The band of the Si-O stretch of OH bonded to Si (mixed with the bend of OH bonded to Si; motion of the slab's own bonds; 10 modes per cell) at the reacting site before the step O-H* + RuCpEt(CO)2 → O-Ru(C5H5)(CO)2* + C2H6 on SiO₂(101) (α-cristobalite, 4.9 single silanols/nm²) (A_cell = 1.6 nm²) was studied in r2SCAN+rVV10 (remark: not checked against measurements), where its out-of-plane IR intensity per cell equals 840 km/mol.
The band of the Al-O stretch of OH bonded to Al and In (one mode per cell) at the reacting site before the step O-H* + O-AlCl2* → (O)2AlCl* + HCl (earlier: AlCl3 monomer binds at O-H and loses Cl as HCl) on amorphous InGaZnO₄ with 6.9 OH/nm² (A_cell = 1.2 nm²) was studied in r2SCAN+rVV10 (remark: not checked against measurements; one small patch, and a learned potential made the glass; other bonds also changed, which the equation doesn't show), where its out-of-plane IR intensity per cell equals 46 km/mol.
Within rev-vdW-DF2, the band of the bend of CH bonded to two C and Ru (mixed with the C-C stretch of CH bonded to two C and Ru; the 4th highest in wavenumber of 6 such; 2 modes per cell) at the reacting site after the step RuCp2 → Ru(C5H5)* + C5H5* on clean Al(111) surface (A_cell = 1.1 nm²) (remark: not checked against measurements; the product may have lower forms) is found to have an out-of-plane IR intensity per cell of 0.1 km/mol.
The band of the symmetric N-C stretch of CH3 bonded to N (the lower in wavenumber of 2 such; one mode per cell) at the reacting site after the step HfCp(NMe2)3 → Hf(C5H5)(NMe2)2* + NMe2* on p(2×2) buckled-dimer reconstruction of clean Si(100) (A_cell = 1.2 nm²) was studied in DFT-PBEsol (remark: not checked against measurements; the product may have lower forms), where its out-of-plane IR intensity per cell equals 2.0 km/mol.
Within r2SCAN+rVV10, the band of the antisymmetric deformation of CH3 bonded to Ru and Si (the lower in wavenumber of 2 such; 2 modes per cell) at the reacting site before the step SiMe3* → SiMe2* + Me* (earlier: SiMe3(NMe2) dissociates at its bond to NMe2) on clean Ru(0001) surface (A_cell = 1.0 nm²) (remark: not checked against measurements) is found to have an out-of-plane IR intensity per cell of 0.7 km/mol.
Within r2SCAN+rVV10, the band of the bend of OH bonded to Si (9 modes per cell) at the reacting site before the step O-H* + MoO2Cl2 → O-MoO2Cl* + HCl on 4H-SiC(0001), with one OH on each top Si atom (1.0 nm² cell) (remark: not checked against measurements; an idealized termination) is found to have an out-of-plane IR intensity per cell of 300 km/mol.
The band of the C-H stretch of CH3 bonded to N (the higher in wavenumber of 2 such; 2 modes per cell) at the reacting site before the step SiMe3* → SiMe2* + Me* (earlier: SiMe3(NMe2) dissociates at its bond to NMe2) on clean Ir(111) surface (A_cell = 1.0 nm²) was studied in rev-vdW-DF2 (remark: not checked against measurements), where its out-of-plane IR intensity per cell equals 20 km/mol.
Within DFT-PBEsol, the band of the Si-N stretch of NH2 bonded to Si (2 modes per cell) at the reacting site before the step N-H* + SiMe3(NMe2) → N-SiMe3* + HNMe2 on β-Si3N4(10-10) with 4.5 NH2 and 4.5 NH per nm² (1.3 nm² cell) (remark: not checked against measurements) is found to have an out-of-plane IR intensity per cell of 61 km/mol.
Within r2SCAN+rVV10, the band of the rock of CH3 bonded to Mo and Si (the 2nd highest in wavenumber of 3 such; 2 modes per cell) at the reacting site before the step Cl* + SiMe3* → SiMe3Cl (earlier: SiMe3Cl dissociates at its bond to Cl) on clean Mo(110) surface (A_cell = 1.1 nm²) (remark: not checked against measurements) is found to have an out-of-plane IR intensity per cell of 0.6 km/mol.
Within rev-vdW-DF2, the band of the torsion of OH bonded to Al (one mode per cell) at the reacting site after the step O-H* + SiMe3(NMe2) → O-SiMe3* + HNMe2 on AlN(10-10) with 1 ML OH atop surface Al and 1 ML H atop surface N (one per site) (A_cell = 0.9 nm²) (remark: not checked against measurements; the product may have lower forms; less sure, as it couples to atoms that were held) is found to have an out-of-plane IR intensity per cell of 6.8 km/mol.
The band of the symmetric Si-C stretch of CH3 bonded to Si (one mode per cell) at the reacting site after the step SiMe3(NMe2) → SiMe3* + NMe2* on clean Au(111) surface (A_cell = 1.2 nm²) was studied in r2SCAN+rVV10 (remark: not checked against measurements; the real surface's full reconstruction is left out; the product may have lower forms), where its out-of-plane IR intensity per cell equals 13 km/mol.
Within DFT-PBEsol, the band of the bend of OH bonded to two Hf (mixed with the Hf-O stretch of OH bonded to two Hf; the lower in wavenumber of 2 such; one mode per cell) at the reacting site before the step O-HfCl3* + H2O → O-HfCl2(OH)* + HCl (earlier: HfCl4 binds at O-H and loses Cl as HCl) on hydroxylated (-111)-oriented monoclinic HfO₂ surface with 2.3 × 10¹⁴ terminal and 2.3 × 10¹⁴ bridging OH per cm² (A_cell = 1.3 nm²) (remark: not checked against measurements; rough, from few k-points) is found to have an IIR per cell (in-plane, x + y) of 100 km/mol.
Within r2SCAN+rVV10, the band of the O-H stretch of hydrogen-bonded OH bonded to two Al and Ru (the higher in wavenumber of 2 such; one mode per cell) at the reacting site after the step O-H* + Ru(EtCp)2 → O-Ru(EtCp)* + EtCpH on hydroxylated α-Al₂O₃(0001) with a bridging OH density of 15.3 nm⁻² (A_cell = 1.4 nm²) (remark: not checked against measurements; the product may have lower forms) is found to have an out-of-plane IR intensity per cell of 6.9 km/mol.
Within DFT-PBEsol, the band of the Mo-O stretch of O bonded to two Co and Mo (one mode per cell) at the reacting site after the step MoO2Cl2 → MoOCl2* + O* on clean Co(0001) surface (A_cell = 0.8 nm²) (remark: not checked against measurements; the product may have lower forms) is found to have an out-of-plane IR intensity per cell of 0.0 km/mol.
The band of the Ge-H stretch of GeH bonded to three Ge (one mode per cell) at the reacting site before the step I* + H* → HI(g) (at facing atoms of two dimer rows (Ge-I and Ge-H)) on otherwise clean Ge(001)-2×1 (2.6 nm² cell) was studied in r2SCAN+rVV10 (remark: not checked against measurements), where its out-of-plane IR intensity per cell equals 14 km/mol.
The band of the C-H stretch of CH bonded to two C and Rh (the lower in wavenumber of 2 such; one mode per cell) at the reacting site after the step RuCp2 → Ru(C5H5)* + C5H5* on clean Rh(111) surface (A_cell = 1.0 nm²) was studied in rev-vdW-DF2 (remark: not checked against measurements; the product may have lower forms), where its out-of-plane IR intensity per cell equals 0.4 km/mol.